K5H4I in Immm was studied in LAK (remark: doubtful: it includes the strain energy of another functional's geometry), where its formation energy from the elements equals -0.6 eV per atom.

Within LDA+SOC, Sc2BAlN4 in P3m1, trigonal is found to have a formation energy from the elements of -1.4 eV per atom.

Pb2ZnSnS4 in Pmm2, orthorhombic was studied in optB86b-vdW (remark: doubtful: it includes the strain energy of another functional's geometry), where its formation energy from the elements equals -0.6 eV per atom.

YAuAg in Cmcm was studied in PBEsol, where its formation energy from the elements equals -0.6 eV per atom.

CuAl3 in P-3m1 was studied in RPA@r2SCAN, where its formation energy from the elements equals 0.0 eV per atom.

Within MS-PBEl, Au4In7Pd in P-43m, cubic is found to have a formation energy from the elements of -0.3 eV per atom.

Within HSE06, InNi2Si2 in I4/mmm, tetragonal (remark: doubtful: it includes the strain energy of another functional's geometry) is found to have a formation energy from the elements of -0.2 eV per atom.

Within MACE-MPA-0 (machine-learned potential), ScNiPdIn in F-43m, cubic is found to have a formation energy from the elements of -0.6 eV per atom.

Si5Ge in I-4m2, tetragonal was studied in HSE06 (remark: doubtful: it includes the strain energy of another functional's geometry), where its formation energy from the elements equals 0.0 eV per atom.

Within PET-OMat-S (machine-learned potential), BaAuGa2Si in I4mm, tetragonal is found to have a formation energy from the elements of -0.5 eV per atom.

BaZnIn in C2/m was studied in r2SCAN+SOC, where its formation energy from the elements equals -0.4 eV per atom.

Within PBEsol, CaMgO2 (calcium magnesium dioxide) in P3121, trigonal is found to have a formation energy from the elements of -2.7 eV per atom.

Sr2YScNi4Zn2 in C222, orthorhombic was studied in PBEsol, where its formation energy from the elements equals -0.2 eV per atom.

CsVSe3 in C2221 was studied in PET-OMat-S (machine-learned potential), where its formation energy from the elements equals -0.9 eV per atom.

ScLiS2 in R-3m was studied in PET-OMAD-S (machine-learned potential), where its formation energy from the elements equals -1.6 eV per atom.

Hg2SnGeP4 in I-4, tetragonal was studied in PET-MAD-S 1.6 (machine-learned potential), where its formation energy from the elements equals 0.0 eV per atom.

Within RPA@r2SCAN, Ag2HOCl in P4mm, tetragonal is found to have a formation energy from the elements of -0.5 eV per atom.

Within r2SCAN, ZnCuTeF in P4/nmm is found to have a formation energy from the elements of -0.8 eV per atom.

Sc2TiCu3 in Cmmm, orthorhombic was studied in MACE-MPA-0 (machine-learned potential), where its formation energy from the elements equals -0.2 eV per atom.

Within PET-MAD-S 1.6 (machine-learned potential), CdSiN2 in I-42d, tetragonal is found to have a formation energy from the elements of -0.7 eV per atom.

Within r2SCAN, AuGeSiP3 in Cm, monoclinic is found to have a formation energy from the elements of -0.1 eV per atom.

Within r2SCAN+rVV10, Cd2Hg5Te7 in R3m (remark: doubtful: it includes the strain energy of another functional's geometry) is found to have a formation energy from the elements of -0.3 eV per atom.

Within PET-OMat-S (machine-learned potential), TiNbPtAl3 in Amm2 is found to have a formation energy from the elements of -0.6 eV per atom.

Within RPA@r2SCAN, SrAgRhH6 in F-43m, cubic is found to have a formation energy from the elements of -0.3 eV per atom.

Within AM05, NbV2RuN4 in P3m1 (remark: doubtful: it includes the strain energy of another functional's geometry) is found to have a formation energy from the elements of -0.7 eV per atom.

Within SevenNet-l3i5 (machine-learned potential), Hf2VCN2 in Imm2 (remark: not the ground state) is found to have a formation energy from the elements of -1.3 eV per atom.

Within HSE06, ZrNbGa4 in F-43m is found to have a formation energy from the elements of -0.4 eV per atom.

VCrIr3Ni3 in P-6m2, hexagonal was studied in MACE-MPA-0 (machine-learned potential), where its formation energy from the elements equals -0.2 eV per atom.

Ta5Nb3AlGaGe2 in P1, triclinic was studied in PET-MAD-S 1.6 (machine-learned potential), where its formation energy from the elements equals -0.4 eV per atom.

Ca4Nb2O9 in P63/m, hexagonal was studied in SevenNet-l3i5+D3(BJ) (machine-learned potential), where its formation energy from the elements equals -3.0 eV per atom.

Cs2Li4BrCl5 in I-42m, tetragonal was studied in HSE06, where its formation energy from the elements equals -1.9 eV per atom.

Within rVV10, W2SnMoS8 in P3m1, trigonal is found to have a formation energy from the elements of -0.7 eV per atom.